First-principles data

When LiAlPb<sub>2</sub>O<sub>6</sub> [P-31m] is calculated with MACE-MPA-0 (machine-learned potential), the bulk modulus B<sub>0</sub> is 133 GPa. When Cr<sub>2</sub>CdC [Cm] (spins 120° spiral) is calculated with rVV10 (remark: doubtful: it includes the strain energy of another functional's geometry), the ΔE relative to the FM-initialised state is 0.236 meV per Cr atom. We ran r²SCAN+D4 on Be2Zn3S5 [R3m] and found that its calculated E<sub>gap</sub> is 3.2 eV. We ran r²SCAN on Ni3AuCu2In2 [Amm2] and found that its E<sub>f</sub> is 0.0 eV per atom. When ScTiTaO<sub>6</sub> [P-31c] is calculated with SevenNet-0 (machine-learned potential), the lowest Γ-point phonon frequency excluding acoustic modes (imaginary reported as negative) is -38.12 cm⁻¹. When TiNiCo<sub>2</sub> [P4/mmm] (at 5 GPa) is calculated with PBEsol+SOC, the calculated E<sub>gap</sub> is 0.0 eV. When orthorhombic CaZrO<sub>3</sub> (+1.6% biaxial strain in the (010) plane) is calculated with HSE06, the calculated E<sub>gap</sub> is 5.6 eV. When ordered AlP<sub>0.4</sub>As<sub>0.2</sub>Sb<sub>0.4</sub> [Cc] is calculated with HSE06, the calculated E<sub>gap</sub> is 1.5 eV. We ran LDA on Sb2CuCS2 [P3m1] and found that its density of states within about 0.2 eV of the Fermi energy is 0.317 states/eV per atom. We ran r²SCAN on HfCu6Sb [P4/mmm] and found that its density of states within about 0.2 eV of the Fermi energy is 0.326 states/eV per atom. When MgY<sub>3</sub>Al<sub>2</sub> [P4/mmm] is calculated with PET-MAD-S 1.6 (machine-learned potential), the C<sub>44</sub> is 55.73 GPa, the Hill-averaged Poisson ratio is 0.237, the longitudinal sound velocity v<sub>l</sub> (polycrystalline) is 5.095 km/s, the polycrystalline transverse sound velocity is 2.992 km/s and the Debye temperature Θ<sub>D</sub> from the average sound velocity is 338.5 K. When Ti<sub>3</sub>Sn [Pmmn] (-1% uniaxial strain along [001]) is calculated with r²SCAN, the calculated E<sub>gap</sub> is 0.0 eV. We ran r²SCAN on Au8Zn2Mg [C2/m] (on the lattice of Au8Zn2Ga) and found that its density of states within about 0.4 eV of the Fermi energy is 0.257 states/eV per atom. When hexagonal InGaO3 [P63/mmc] is calculated with r²SCAN, the E<sub>f</sub> is -2.0 eV per atom. We ran r²SCAN on BaNa6As [R-3m] and found that its density of states within about 0.2 eV of the Fermi energy is 0.472 states/eV per atom. We ran r²SCAN on Pd<sub>5</sub>Ag<sub>2</sub>Cu<sub>2</sub>Sn<sub>3</sub> [Imm2] and found that its lattice parameter along the a axis is 3.992 Å, its b is 11.95 Å, its c is 8.201 Å, its ρ is 10.45 g/cm^3, its mean nearest-neighbour distance is 2.731 Å and its min. Ag–1NN distance is 2.761 Å. When Ca4SnTe5 [I4/mmm] (at 1.5 GPa) is calculated with r²SCAN, the lattice parameter along the a axis is 4.465 Å, the c is 31.68 Å, the ρ is 4.823 g/cm^3, the mean nearest-neighbour distance is 3.157 Å, the min. Te–1NN distance is 3.156 Å and the longest Te–neighbour distance in the first coordination sphere is 3.174 Å. We ran RS-DDH on C<sub>2</sub>H<sub>6</sub>Cl<sub>5</sub>TaTe [Cmc2<sub>1</sub>] and found that its calculated E<sub>gap</sub> is 3.8 eV. When Cs3Na6SbAs2O12 [I222] (+1.5% shear strain between [010] and [001]) is calculated with r²SCAN, the electron band mass is 0.53 m0. We ran PET-OMAD-S (machine-learned potential) on ordered Cs<sub>1.5</sub>Rb<sub>1.5</sub>Bi [P3m1] (+1.6% biaxial strain in the (0001) plane) and found that its total energy per atom referenced to zero strain is 1.878 meV/atom and its average in-plane normal stress (+ tensile, − compressive) is 0.343 GPa. When SrY<sub>2</sub>Te<sub>4</sub> [P2/m] is calculated with PBEsol, the bulk modulus B<sub>0</sub> is 33 GPa. We ran HSE06 on Si<sub>2</sub>Se<sub>3</sub> [P-31m] and found that its calculated E<sub>gap</sub> is 0.0 eV. When NiTe5 [Cmmm] is calculated with PET-OMat-S (machine-learned potential), the atomic volume is 31 A^3/atom. We ran optB88-vdW on GaSiP [R3m] and found that its polycrystalline transverse sound velocity is 4.002 km/s and its Debye temperature Θ<sub>D</sub> from the average sound velocity is 478.6 K. We ran PBEsol on MnCo<sub>4</sub>In<sub>5</sub> [P4/mmm] and found that its magnetization M is 0.3 μ_B/atom. When La<sub>3</sub>Pd<sub>4</sub>Cu<sub>4</sub> [Immm] (+1% uniaxial strain along [100]) is calculated with r²SCAN, the longest La–neighbour distance in the first coordination sphere is 3.197 Å and the average strain perpendicular to the loading direction is -0.391 %. We ran PBEsol on Fr<sub>3</sub>CuAg<sub>2</sub>Bi<sub>2</sub> [P-1] (P-1 order with 33% unlike pairs) and found that its directionally averaged hole effective mass (harmonic mean) is 0.541 m0, its Voigt–Reuss–Hill shear modulus is 5.80 GPa, its Young's modulus (Voigt–Reuss–Hill average) is 15.59 GPa, its frequency of the highest optical mode at Γ in the computed cell is 216.3 cm⁻¹, its energy measured from that of the C2/m ordering with an unlike-pair fraction of 67% is 0.009 meV/atom and its Hill-averaged Poisson ratio is 0.345. We ran PET-MAD-S 1.6 (machine-learned potential) on Mg<sub>4</sub>ZnCdO<sub>6</sub> [C2] (+2% uniaxial strain along [010]) and found that its atomic volume is 10 A^3/atom. We ran PBEsol on Y<sub>5</sub>Nb<sub>2</sub>O<sub>12</sub> [C2/m] (-1% biaxial strain in the (001) plane) and found that its calculated E<sub>gap</sub> is 0.0 eV. We ran PBEsol on ordered Ga<sub>0.4</sub>Sc<sub>0.6</sub>N [C2/m] and found that its electron band mass is 0.46 m0. When In<sub>2</sub>Ti<sub>2</sub>O<sub>7</sub> [C2/m] (+2% biaxial strain in the (001) plane) is calculated with B1WC, the calculated minimum direct energy gap is 4.479 eV. When Re<sub>3</sub>Si [Fm-3m] is calculated with HSE06, the E<sub>f</sub> is 0.1 eV per atom. In experiments on Re3Si (phase not stated), the formation enthalpy is -12.6 kcal/mol (298 K).